compound	case	theory	remark	result
Ge(100)-(2×1):H with one H per dimer atom	reaction Ge-H* + Si2H6 → Ge-SiH3* + SiH4, 1.28 nm² slab cell, gas phase at 10 Pa	transition-state theory on HSE06-D3(BJ)//r²SCAN+rVV10	r2SCAN+rVV10 missed its lab check on sticking probabilities; other bonds change too; with estimated vibrations	base-10 logarithm of the per-site net rate in s⁻¹ at 150 °C, assuming no competing reactions -17.0; base-10 logarithm of the per-site net rate in s⁻¹ at 250 °C, assuming no competing reactions -13.4; base-10 logarithm of the per-site net rate in s⁻¹ at 350 °C, assuming no competing reactions -10.9; base-10 logarithm of the per-site net rate in s⁻¹ at 450 °C, assuming no competing reactions -9.1
amine-functionalized monoclinic HfO2(001) bearing 3.8 bridging NH2 and 3.8 bridging OH groups per square nanometer	reaction O-H* + HfCl4 → O-HfCl3* + HCl, lateral cell area: 1.06 nm²	r²SCAN+rVV10	the slab has a lower form	d(Hf–O) of the new bond in the product 2.13 Å
clean TiN(100) surface	tricarbonyl(cycloheptatriene)molybdenum adsorbed on a full inhibitor layer of trimethoxy(propyl)silane (bound by Si(nPr)(OMe)3 → SiC5H13O2* + CH3O*; 1.7 per nm²), less one molecule per cell,, lateral cell area: 1.78 nm²	optB88-vdW//r²SCAN+rVV10	not checked against measurements	E_ads of the molecule (negative = bound) -1.81 eV
bare (110) face of tungsten	reaction Mo(C6H6)2 → C12H11Mo* + H* (by C-H scission) at a full inhibitor layer of aniline (bound by aniline → C6H6N* + ½ H2; 2.7 per nm²), less one molecule per cell,, lateral cell area: 1.48 nm²	r²SCAN+rVV10	a spectator ligand has slipped on or left its metal; an unconfirmed saddle; other bonds change too	qB(reacting W, TS) from Bader charge analysis 0.34 e; qB(reacting C, TS) from Bader charge analysis -0.54 e; qB(reacting H, TS) from Bader charge analysis -0.19 e
Si0.5Ge0.5(100), with OH on each dimer's Si and H on its Ge, on alternate sides of the row	MoCl5 adsorbed on a full inhibitor layer of (dimethylamino)trimethylsilane (bound by SiMe3(NMe2) + H* → SiC3H9* + C2H7N; 3.3 per nm²), less one molecule per cell,, 1.22 nm² cell, gas at 10 Pa	transition-state theory on rev-vdW-DF2//r²SCAN+rVV10	not checked against measurements; an electron may have moved between the precursor and the surface; one random arrangement of the alloy; with estimated vibrations	log10(equilibrium coverage) of the molecularly adsorbed species at 400 °C, as a fraction of sites and with reactions neglected -5.9
non-crystalline SiO2 with 4.1 surface OH groups per square nanometer	reaction O-[C3H9Si]* + AlH3(NMe3) → O-AlH2(NMe3)* + [C3H9Si]H (AlH3(NMe3) = trihydrido(trimethylamine)aluminium) at a full inhibitor layer of (dimethylamino)trimethylsilane (bound by SiMe3(NMe2) + H* → SiC3H9* + C2H7N; 2.8 per nm²), lateral cell area: 1.45 nm²	optB88-vdW//r²SCAN+rVV10	not checked against measurements; one patch of a glass that a learned potential made; the slab has a lower form	ΔE‡ relative to the separated reactants 0.51 eV; Ea from the adsorbed state 1.11 eV; adsorbed-product state energy with respect to the isolated reactants -0.60 eV; energy of the separated products relative to the separated reactants -0.45 eV
bare (111) face of copper	reaction HfCp(NMe2)3 → C11H22HfN3* + H* (by C-H scission; HfCp(NMe2)3 = (cyclopentadienyl)tris(dimethylamido)hafnium) at a full inhibitor layer of (dimethylamino)dimethyl(octyl)silane (bound by SiMe2(nOct)(NMe2) → SiC12H28N* + ½ H2; 1.3 per nm²), 1.48 nm² slab cell, gas phase at 10 Pa	transition-state theory on rev-vdW-DF2//r²SCAN+rVV10	not checked against measurements; the inhibitors move aside, over an unknown barrier; with estimated vibrations	Arrhenius activation energy at 250 °C, relative to the adsorbed state 1.33 eV; lg(k/s⁻¹) for the reaction starting from the adsorbed state, 250 °C -0.1; log10 of the reactive uptake coefficient at 250 °C -13.7
uncovered cubic TaN(100) in a distorted form	reaction [C6H6N]* + Hf(NMe2)4 → NMe2* + [C6H6N]Hf(NMe2)3* (Hf(NMe2)4 = tetrakis(dimethylamido)hafnium) at a full inhibitor layer of aniline (bound by aniline → C6H6N* + ½ H2; 3.9 per nm²), less one molecule per cell,, lateral cell area: 1.54 nm²	r²SCAN+rVV10	not checked against measurements; from a constrained structure, not a true saddle; its electronic state is in doubt; the ideal slab's distortion is peculiar to this cell; the true top may be higher	ΔE‡ relative to the separated reactants 1.59 eV; Ea from the adsorbed state 2.79 eV
non-crystalline Al2O3 with 7.2 surface OH groups per square nanometer	reaction [C2H5S2]* + MoCl5 → Cl* + [C2H5S2]MoCl4 at a full inhibitor layer of 1,2-ethanedithiol (bound by ethanedithiol + OH* → C2H5S2* + H2O; 2.7 per nm²), lateral cell area: 1.11 nm²	r²SCAN+rVV10	not checked against measurements; one patch of a glass that a learned potential made; the slab has a lower form	adsorbed-product state energy with respect to the isolated reactants -1.77 eV
wz-CoO(0001) with 5.7 bridging OH nm⁻², as a model of the native oxide on cobalt	reaction O-[C6H11]* + MoCl5 → O-MoCl4* + [C6H11]Cl* at a full inhibitor layer of 3-hexyne (bound by hexyne + H* → C6H11*; 2.8 per nm²), lateral cell area: 1.40 nm²	HSE06-D3(BJ)//r²SCAN+rVV10	not checked against measurements; a product has no bond to the surface, and might desorb; a surface atom is drawn up, over an unknown barrier; other bonds change too	adsorbed-product state energy with respect to the isolated reactants -1.62 eV
wurtzite ZnO(0001) surface hydroxylated with 5.6 OH/nm² at bridging sites	reaction MoF6 → MoF5* + F*, 1.08 nm² slab cell, gas phase at 10 Pa	transition-state theory on rev-vdW-DF2//r²SCAN+rVV10	this method missed its lab check on sticking probabilities; includes a rearrangement of the surface; other bonds change too; the polar slab has an unscreened field	Arrhenius activation energy at 250 °C, relative to the adsorbed state 0.19 eV; lg(k/s⁻¹) for the reaction starting from the adsorbed state, 250 °C 11.2; log₁₀ of the forward reaction rate per surface site (s⁻¹) at 250 °C, back reaction ignored 4.2
bare (0001) face of ruthenium	reaction C2H5S* → C2H4 + SH* at a full inhibitor layer of diethyl sulfide (bound by Et2S → C2H5S* + C2H5*; 2.5 per nm²), lateral cell area: 1.57 nm²	transition-state theory on optB88-vdW//r²SCAN+rVV10	r2SCAN+rVV10 missed its lab check on layers' densities and losses; the reference surface relaxed to a lower form; with estimated vibrations	log10 k_fwd (k_fwd in s⁻¹) at 250 °C 0.7
amorphous WO3 with 4.1 OH per nm² (a model of tungsten's native oxide), carrying the product of O-H* + RuCpEt(CO)2 → O-Ru(C5H5)(CO)2* + C2H6	reaction Ru(C5H5)(CO)2* + H2 → RuH(C5H5)(CO)2* + H* (with that H on an atom that held the fragment, and then RuC7H6O2 leaves to the gas), lateral cell area: 1.46 nm²	r²SCAN+rVV10	one patch of a glass that a learned potential made; the precursor's own reaction is doubtful	qB(reacting O, TS) from Bader charge analysis -0.97 e; qB(reacting Ru, TS) from Bader charge analysis 0.95 e
bare Mo(110)	H2 adsorbed on a full inhibitor layer of C6H6 (bound by C6H6 → C6H5* + ½ H2; 2.6 per nm²), 1.54 nm² cell, gas at 10 Pa	transition-state theory on optB88-vdW//r²SCAN+rVV10	r2SCAN+rVV10 missed its lab check on layers' densities and losses	log10(equilibrium coverage) of the molecularly adsorbed species at 250 °C, as a fraction of sites and with reactions neglected -7.9
beta-Si3N4 (0001) with 6.0 OH and 6.0 NH groups per nm²	reaction O-H* + Ru(C6H6)(chd) → O-Ru(C6H6)(chd·H)* (Ru(C6H6)(chd) = (benzene)(1,3-cyclohexadiene)ruthenium), 1.50 nm² slab cell, gas phase at 10 Pa	transition-state theory on optB88-vdW//r²SCAN+rVV10	r2SCAN+rVV10 missed its lab check on sticking probabilities; a lower path may exist; the saddle may be that of another motion; the slab has a lower form	Arrhenius activation energy at 250 °C, relative to the adsorbed state 0.73 eV; lg(k/s⁻¹) for the reaction starting from the adsorbed state, 250 °C 5.5; log kb (base 10, backward reaction, s⁻¹) at 250 °C 11.7; log₁₀ of the forward reaction rate per surface site (s⁻¹) at 250 °C, back reaction ignored -1.3
Si(100)-(2×1) surface with one NH2 and one H per dimer and all NH2 groups aligned on one side of the row	reaction Si-H* + HfCl4 → Si-HfCl3* + HCl, lateral cell area: 1.18 nm²	HSE06-D3(BJ)//r²SCAN+rVV10	r2SCAN+rVV10 missed its lab check on barriers	Ea from the adsorbed state 2.34 eV; ΔE‡ relative to the separated reactants 0.34 eV
hydroxylated hexagonal La2O3(0001), with 10.0 OH per nm²	reaction O-H* + HfCl4 → O-HfCl3* + HCl at a full inhibitor layer of butanethiol (bound by BuSH + OH* → C4H9S* + H2O; 5.8 per nm²), less one molecule per cell,, 1.20 nm² cell, gas at 10 Pa	transition-state theory on r²SCAN+rVV10	not checked against measurements; from a constrained structure, not a true saddle; the slab has a lower form; the surface has many forms, and lower ones may exist; the true top may be higher; with estimated vibrations	Arrhenius activation energy at 250 °C, relative to the adsorbed state 0.47 eV; log10 of the forward prefactor in s⁻¹ at 250 °C, with the adsorbed state as the initial state 12.2; lg(k/s⁻¹) for the reaction starting from the adsorbed state, 250 °C 7.7; log10 of the reactive uptake coefficient at 250 °C -4.5
Ru(0001) surface covered by disordered RuO2 with 3.8 OH/nm² (Ru native-oxide model)	tetrakis(dimethylamido)zirconium adsorbed, lateral cell area: 1.57 nm²	RPBE//r²SCAN+rVV10	not checked against measurements; includes a change of the surface's moments; includes a rearrangement of the surface; its electronic state is in doubt; one patch of a glass that a learned potential made	E_ads of the molecule (negative = bound) -0.39 eV
NiSi(010) (bare, space group Pnma, shortest axis b)	reaction [C6H5N]H* + Hf(NMe2)4 → [C6H5N]Hf(NMe2)3* + HNMe2 (Hf(NMe2)4 = tetrakis(dimethylamido)hafnium) at a full inhibitor layer of aniline (bound by aniline → C6H6N* + H*; 2.7 per nm²), lateral cell area: 1.13 nm²	r²SCAN+rVV10	an unconfirmed saddle; other bonds change too; the slab has a lower form	qB(reacting H, TS) from Bader charge analysis 0.49 e; qB(reacting Hf, TS) from Bader charge analysis 2.46 e
hydroxylated rutile SnO2(110), with 4.7 terminal OH and 4.7 bridging OH per nm²	reaction O-H* + RuCp2 → O-Ru(C5H5)* + CpH (RuCp2 = bis(cyclopentadienyl)ruthenium), 1.29 nm² cell	optB88-vdW//r²SCAN+rVV10	not checked against measurements; other bonds change too; sensitive to the slab's thickness	adsorbed-product state energy with respect to the isolated reactants 0.30 eV; energy of the separated products relative to the separated reactants 1.60 eV; gaseous product desorption energy 1.30 eV
bare (0001) face of cobalt	dicarbonyl(cyclopentadienyl)cobalt adsorbed on a full inhibitor layer of (dimethylamino)trimethylsilane (bound by SiMe3(NMe2) → SiC5H14N* + ½ H2; 2.0 per nm²), lateral cell area: 1.47 nm²	transition-state theory on rev-vdW-DF2//r²SCAN+rVV10	not checked against measurements; with estimated vibrations	Arrhenius Ea for molecular desorption at 250 °C 1.59 eV; log10 of the molecular desorption rate constant in s⁻¹ at 150 °C -0.3; log10 of the molecular desorption rate constant in s⁻¹ at 250 °C 3.3; log10 of the molecular desorption rate constant in s⁻¹ at 350 °C 5.8
bare (111) face of rhodium	reaction [C6H6N]* + MoO2Cl2 → Cl* + [C6H6N]MoO2Cl at a full inhibitor layer of aniline (bound by aniline → C6H6N* + ½ H2; 3.0 per nm²), 0.99 nm² slab cell, gas phase at 10 Pa	transition-state theory on r²SCAN+rVV10	not checked against measurements; an unconfirmed saddle; r2SCAN+rVV10's magnetism here may be an artefact; with estimated vibrations	Arrhenius activation energy at 400 °C, relative to the adsorbed state 1.08 eV; log10 of the forward prefactor in s⁻¹ at 400 °C, with the adsorbed state as the initial state 13.2; lg(k/s⁻¹) for the reaction starting from the adsorbed state, 400 °C 5.1; log kb (base 10, backward reaction, s⁻¹) at 400 °C 11.2; log10 of the reactive uptake coefficient at 400 °C -4.7
clean NiAl(110) surface	MoO2Cl2 adsorbed on a full inhibitor layer of butanethiol (bound by BuSH → C4H9S* + ½ H2; 6.5 per nm²), less one molecule per cell,, lateral cell area: 0.92 nm²	transition-state theory on rev-vdW-DF2//r²SCAN+rVV10	not checked against measurements; it binds more strongly between the inhibitors; the adsorbed precursor is ionized, so this holds only at about one per cell; the reference layer relaxed to a lower form; with estimated vibrations	Arrhenius Ea for molecular desorption at 400 °C 0.60 eV; log10 of the molecular desorption rate constant in s⁻¹ at 250 °C 10.6; log10 of the molecular desorption rate constant in s⁻¹ at 400 °C 11.9; log10 of the molecular desorption rate constant in s⁻¹ at 550 °C 12.7